First-principles data

GAM gives hexagonal Au3CaCu2 (P6/mmm) an E_f of -0.11 eV per atom.

LAK predicts that tetragonal B2NSb (I-42d) (remark: doubtful: it includes the strain energy of another functional's geometry) has an E_f of 0.51 eV per atom.

MACE-MPA-0 (machine-learned potential) gives tetragonal Mo4RuW (P4/mmm) an E_f of 0.10 eV per atom.

DFT (r2SCAN) predicts that trigonal Bi2Ga3P (P3m1) has an E_f of -0.07 eV per atom.

DFT (r2SCAN) predicts that monoclinic B2MgS2Se2 (Cm) has an E_f of -0.59 eV per atom.

DFT-PBEsol predicts that cubic Hf3Rh (Fm-3m) has an E_f of -0.21 eV per atom.

MACE-MPA-0 (machine-learned potential) predicts that orthorhombic AgLa2Si (Pmmm) (remark: doubtful: it relaxed to a cell whose proportions differ from the given one's by over 8%) has an E_f of -0.43 eV per atom.

hybrid DFT (HSE06) gives hexagonal Ag2Rb2SeTe (P-6m2) an E_f of -0.77 eV per atom.

DFT-PBEsol gives rhombohedral Al4Ga3N7 (R3m) an E_f of -1.07 eV per atom.

DFT (r2SCAN) gives tetragonal BaCuLa2 (P4mm) an E_f of 0.03 eV per atom.

PET-OMat-S (machine-learned potential) gives TaIr (Cmcm) an E_f of -0.60 eV per atom.

DFT-PBEsol gives Ti4Zr (I4/m) an E_f of 0.07 eV per atom.

hybrid DFT (HSE06) gives AgAl3 (C2/c) an E_f of 0.01 eV per atom.

RPA@r²SCAN gives MgCuO2 (P4/mmm) an E_f of -1.53 eV per atom.

MACE-MPA-0 (machine-learned potential) predicts that trigonal Hg2Mg4SeTe5 (P3m1) has an E_f of -0.68 eV per atom.

BEEF-vdW predicts that trigonal Ba3Nb2O9Sr (P-3m1) has an E_f of -3.02 eV per atom.

r²SCAN+rVV10 predicts that tetragonal AuO2Y2 (I4/mmm) has an E_f of -2.93 eV per atom.

r²SCAN+D3(BJ) predicts that trigonal CaMg7O8 (P3m1) has an E_f of -2.89 eV per atom.

rMS-RPBEl predicts that rhombohedral AlBaCuPd (R3m) has an E_f of -0.41 eV per atom.

rSCAN gives tetragonal As4BeMgSn2 (I-4) (remark: doubtful: it includes the strain energy of another functional's geometry) an E_f of -0.32 eV per atom.

BEEF-vdW gives rhombohedral As5GaIn6P2 (R3m) (remark: doubtful: it includes the strain energy of another functional's geometry) an E_f of -0.20 eV per atom.

PBEsol+D3(BJ) predicts that orthorhombic Cl3Cs2IMg (Immm) has an E_f of -2.15 eV per atom.

PET-OMat-S (machine-learned potential) predicts that Co2NbSi3 (P-4m2) has an E_f of -0.43 eV per atom.

LAK gives monoclinic CaCoO8S2 (C2/m) (remark: doubtful: it includes the strain energy of another functional's geometry) an E_f of -2.02 eV per atom.